Within DFT-LDA, the (10-10) surface of ScMoO2 in R-3m (4.4 Å film) (remark: doubtful: it includes the strain energy of another functional's geometry) is found to have an E_surf of 1.44 J/m2.
SbBO3 in P-1, no. 2 was studied in HSE03, where its computed lowest direct band-gap energy E_dir equals 4.577 eV.